When a gallium–tin defect pair (Ga_Si–Sn_Si) in diamond cubic Si (charge 0, spin 1/2, about C3v symmetry, nucleus: Si with 4 Si at 2.35 to 2.36 Å, 5.94 Å from the atom with the most spin, mean of 3 alike) is calculated with r²SCAN on HSE06 geometries (remark: probably depends on the cell's size), the N↑ − N↓ in the atom's Voronoi cell is 0.011 electrons.